Computed values

Ga2AlSb3 (Cmc21) by HISS -> calculated band gap 1.24 eV
As₂Ca₂Sr (P-3m1), (0001) biaxial strain, ε = +1.2% by HSE06 -> calculated band gap 2.12 eV
BaAlAu2Zn (I-4m2), on the lattice of BaMgAu2Zn by r²SCAN -> calculated band gap 0.00 eV
O₈PtSSe (Cm), (010) biaxial strain, ε = -1.6% by HSE06+D3(BJ) -> calculated band gap 3.64 eV
O₈SiSn₃ (P3) by r²SCAN -> calculated band gap 3.01 eV
NaSr2LaSe4 (P2/m) by HSE06 -> calculated band gap 2.28 eV
Cl₆CsLi₄Rb (C2/m) by r²SCAN0+SOC -> calculated band gap 7.74 eV
CdHgSe₄Zn₂ (P-42m) by HSE06 -> calculated band gap 1.29 eV